First-principles data

| Formula | System | Method | Remark | Result |
|---|---|---|---|---|
| H_i in a-In-Y-O (In:Y = 5:1) | charge: -1, H–In bonds: 1.82 Å and 1.90 Å, nearest O to H: 2.23 Å | DFT-r2SCAN | a learned potential made the glass; this method's wavenumbers just missed their lab check | highest harmonic wavenumber of H 1546 cm-1; Bader charge of H -0.43 e |
| reaction Ni(iPr-amd)2* → Ni(CH3CH(CH2)NC(CH3)NCH(CH3)CH3)(iPr-amd)* + H* on Al/Ni-terminated NiAl(110) precovered with 0.6 iPr-amd per nm² | 1.64 nm² cell, iPr-amd: N,N'-diisopropylacetamidinate | harmonic transition-state theory on r2SCAN+rVV10//rev-vdW-DF2 | the same calculation in rev-vdW-DF2 missed its lab check on clean surfaces' barriers; the layer rearranges into a higher form than its reference, and a lower one may exist; may be too fast, as any rise to the separated fragments isn't counted | log10 of the forward rate constant in s⁻¹ (200 °C) 4.5; log10 of the forward rate constant in s⁻¹ (300 °C) 6.0; log10 of the forward rate constant in s⁻¹ (400 °C) 7.1 |